orthorhombic CuLa2CsTeS3 [Cmcm], element: Cu by PBEsol => lowest frequency of the zone-centre optic modes and the cell-doubling phonons, calculated with PBEsol 24 cm⁻¹